Simulation summary

r2SCAN meta-GGA run on amorphous In-Ga-Zn oxide (In:Ga:Zn = 2:1:1), O atom (bonded to 4 In; 3.24 Å from the defect) at interstitial H (charge -1; as a hydroxyl; nearest metals In at 2.5 Å, In at 2.7 Å, Zn at 2.8 Å, Zn at 2.8 Å and In at 2.9 Å) (remark: such values missed their lab check; a learned potential made the glass; the structure isn't a minimum in HSE06; metals trap two of the electrons, and in HSE06 such forms are almost never as stable as charge +1; includes a lasting rearrangement of the glass) finished: quadrupole coupling C_Q of ¹⁷O = -1.12 MHz, field-gradient asymmetry η = 0.67
LAK on r²SCAN geometries run on amorphous In-Zn-O with In:Zn = 1:2, O atom (bonded to 2 In and 2 Zn; 3.23 Å from the defect) at an O vacancy holding one H (charge +1; as H on metal; the missing O was bonded to 4 In; nearest metals In at 1.9 Å, In at 2.2 Å, In at 2.5 Å, Zn at 2.9 Å and In at 2.9 Å) (remark: such values missed their lab check; a learned potential made the glass) finished: quadrupole coupling C_Q of ¹⁷O = 2.26 MHz
HSE06 on r²SCAN geometries run on In₂O₃ in the amorphous state, O atom (bonded to 3 In at 2.08 to 2.14 Å), quenched structure 2, no defects (remark: such values missed their lab check; a learned potential made the glass) finished: quadrupole coupling C_Q of ¹⁷O = 5.82 MHz
r2SCAN meta-GGA run on amorphous In-Ga-Zn oxide (In:Ga:Zn = 2:1:2), O atom (bonded to 1 In, 1 Ga and 2 Zn at 1.85 to 2.20 Å), defect-free, quenched sample 4 (remark: such values missed their lab check; a learned potential made the glass) finished: quadrupole coupling C_Q of ¹⁷O = -2.27 MHz, field-gradient asymmetry η = 0.58
LAK on r²SCAN geometries run on amorphous InGaZnO4 of low density (5.53 g/cm³), O atom (bonded to 1 In and 2 Ga at 1.85 to 2.13 Å), defect-free, quenched sample 5 (remark: such values missed their lab check; a learned potential made the glass) finished: quadrupole coupling C_Q of ¹⁷O = 3.29 MHz
r2SCAN meta-GGA run on Ga₂O₃ in the amorphous state, O atom (bonded to 3 Ga; 2.99 Å from the defect) at an O vacancy holding one H (charge +1; as H on metal; the missing O was bonded to 3 Ga; nearest metals Ga at 1.8 Å, Ga at 1.8 Å, Ga at 2.6 Å, Ga at 3.1 Å and Ga at 3.4 Å) (remark: such values missed their lab check; a learned potential made the glass) finished: quadrupole coupling C_Q of ¹⁷O = 5.64 MHz, field-gradient asymmetry η = 0.23
r2SCAN meta-GGA run on amorphous In-Ga-Zn oxide (In:Ga:Zn = 5:1:3), O atom (bonded to 2 In and 2 Zn; to 2 In and 1 Zn without the defect; 3.08 Å from the defect) at interstitial H (charge +1; as a hydroxyl; nearest metals Zn at 2.6 Å, In at 2.8 Å, Zn at 2.8 Å, In at 2.9 Å and Ga at 3.0 Å) (remark: such values missed their lab check; a learned potential made the glass; includes a lasting rearrangement of the glass) finished: quadrupole coupling C_Q of ¹⁷O = -3.21 MHz, field-gradient asymmetry η = 0.86
r2SCAN meta-GGA run on amorphous In-Ga-O with In:Ga = 3:1, O atom (bonded to 4 In at 2.06 to 2.20 Å), quenched structure 1, no defects (remark: such values missed their lab check; a learned potential made the glass; the sign means little, as η is near 1) finished: quadrupole coupling C_Q of ¹⁷O = -1.27 MHz, field-gradient asymmetry η = 0.93
LAK on r²SCAN geometries run on amorphous In-Ga-Zn oxide (In:Ga:Zn = 4:1:1), O atom (bonded to 4 In; 2.98 Å from the defect) at an O vacancy holding one H (charge +1; as H on metal; the missing O was bonded to 3 In and 1 Zn; nearest metals In at 2.0 Å, In at 2.2 Å, Zn at 2.3 Å, In at 2.4 Å and Zn at 3.2 Å) (remark: such values missed their lab check; a learned potential made the glass) finished: quadrupole coupling C_Q of ¹⁷O = -1.14 MHz
r2SCAN meta-GGA run on amorphous In-Ga-Zn-O (In:Ga:Zn = 1:1:2), O atom (bonded to 3 In; to 3 In and 1 Zn without the defect; 2.02 Å from the defect) at an O vacancy (charge +2; the missing O was bonded to 2 In and 2 Zn; nearest metals In at 2.0 Å, Zn at 2.4 Å, In at 2.5 Å, Zn at 3.2 Å and Zn at 3.3 Å) (remark: such values missed their lab check; a learned potential made the glass; includes a lasting rearrangement of the glass) finished: quadrupole coupling C_Q of ¹⁷O = 5.86 MHz, field-gradient asymmetry η = 0.77
HSE06 on r²SCAN geometries run on amorphous In-Ga-Zn-O (In:Ga:Zn = 1:2:1), O atom (bonded to 2 In and 2 Zn; 3.51 Å from the defect) at an O vacancy (charge 0; the missing O was bonded to 1 In, 1 Ga and 1 Zn; nearest metals Ga at 1.6 Å, Zn at 1.8 Å, In at 2.0 Å, Zn at 3.4 Å and Ga at 3.5 Å) (remark: such values missed their lab check; a learned potential made the glass) finished: quadrupole coupling C_Q of ¹⁷O = -1.67 MHz
HSE06 on r²SCAN geometries run on amorphous In-Ga-Zn-O (In:Ga:Zn = 2:3:1), O atom (bonded to 2 In and 2 Ga; 3.05 Å from the defect) at an O vacancy holding two H (charge +2; as one H on metal and a hydroxyl; the missing O was bonded to 1 In and 2 Ga; nearest metals Ga at 2.0 Å, In at 2.0 Å, Ga at 2.5 Å, Zn at 3.5 Å and Ga at 3.5 Å) (remark: such values missed their lab check; a learned potential made the glass) finished: quadrupole coupling C_Q of ¹⁷O = 2.84 MHz
LAK on r²SCAN geometries run on amorphous In-Ga-Zn-O (In:Ga:Zn = 1:3:2), O atom (bonded to 1 In, 1 Ga and 1 Zn; 2.53 Å from the defect) at interstitial H (charge -1; as H on metal; nearest metals Ga at 1.6 Å, Ga at 2.5 Å, Zn at 2.8 Å, Zn at 2.9 Å and Zn at 3.4 Å) (remark: such values missed their lab check; a learned potential made the glass; usually not the lowest form at this charge; includes a lasting rearrangement of the glass) finished: quadrupole coupling C_Q of ¹⁷O = 4.79 MHz
r2SCAN meta-GGA run on amorphous In-Ga-Zn-O (In:Ga:Zn = 1:1:4), O atom (bonded to 1 In and 3 Zn at 1.98 to 2.27 Å), quenched structure 4, no defects (remark: such values missed their lab check; a learned potential made the glass; the sign means little, as η is near 1) finished: quadrupole coupling C_Q of ¹⁷O = -2.12 MHz, field-gradient asymmetry η = 1
LAK on r²SCAN geometries run on amorphous In-Ga-O with In:Ga = 1:1, O atom (bonded to 2 In and 1 Ga; 3.29 Å from the defect) at an O vacancy (charge 0; the missing O was bonded to 3 In; nearest metals In at 1.8 Å, In at 2.0 Å, In at 2.0 Å, Ga at 3.2 Å and In at 3.6 Å) (remark: such values missed their lab check; a learned potential made the glass) finished: quadrupole coupling C_Q of ¹⁷O = 3.42 MHz
HSE06 on r²SCAN geometries run on amorphous In-Ga-Zn-O (In:Ga:Zn = 5:1:6), O atom (of a hydroxyl; neighbours Zn at 2.07 Å (which has 4 O), Zn at 2.11 Å (4 O), In at 2.23 Å (5 O); H at 0.992 Å; 0.99 Å from the defect) at interstitial H (charge -1; as a hydroxyl; nearest metals Zn at 2.1 Å, In at 2.4 Å, Zn at 2.5 Å, Zn at 2.6 Å and Zn at 2.9 Å) (remark: such values missed their lab check; a learned potential made the glass; the structure isn't a minimum in HSE06; it may ionize in a larger cell; metals trap two of the electrons, and in HSE06 such forms are almost never as stable as charge +1; includes a lasting rearrangement of the glass) finished: quadrupole coupling C_Q of ¹⁷O = -4.26 MHz, field-gradient asymmetry η = 0.44
HSE06 on r²SCAN geometries run on amorphous Ga-Zn-O with Ga:Zn = 1:1, O atom (bonded to 3 Ga; 3.10 Å from the defect) at an O vacancy (charge +2; the missing O was bonded to 2 Ga and 1 Zn; nearest metals Zn at 2.7 Å, Ga at 2.7 Å, Ga at 3.1 Å, Zn at 3.7 Å and Ga at 3.8 Å) (remark: such values missed their lab check; a learned potential made the glass; the sign means little, as η is near 1) finished: quadrupole coupling C_Q of ¹⁷O = -6.72 MHz
LAK on r²SCAN geometries run on amorphous In-Ga-O with In:Ga = 2:1, O atom (bonded to 1 In and 2 Ga; 2.46 Å from the defect) at interstitial H (charge -1; as H on metal; nearest metals Ga at 1.5 Å, Ga at 2.6 Å, Ga at 2.9 Å, In at 2.9 Å and In at 3.3 Å) (remark: such values missed their lab check; a learned potential made the glass; usually not the lowest form at this charge; includes a lasting rearrangement of the glass) finished: quadrupole coupling C_Q of ¹⁷O = 5.53 MHz
r2SCAN meta-GGA run on amorphous In-Zn-O with In:Zn = 1:1, O atom (bonded to 3 In and 1 Zn at 1.89 to 2.39 Å), quenched structure 4, no defects (remark: such values missed their lab check; a learned potential made the glass) finished: quadrupole coupling C_Q of ¹⁷O = 2.35 MHz, field-gradient asymmetry η = 0.88
LAK on r²SCAN geometries run on amorphous Ga-Zn oxide (Ga:Zn = 5:1), O atom (bonded to 3 Ga; 2.78 Å from the defect) (the higher in coupling of 2 such) at an O vacancy holding one H (charge +1; as H on metal; the missing O was bonded to 2 Ga and 1 Zn; nearest metals Ga at 1.9 Å, Ga at 2.0 Å, Ga at 3.2 Å, Ga at 3.3 Å and Zn at 3.5 Å) (remark: such values missed their lab check; a learned potential made the glass; the sign means little, as η is near 1) finished: quadrupole coupling C_Q of ¹⁷O = 4.37 MHz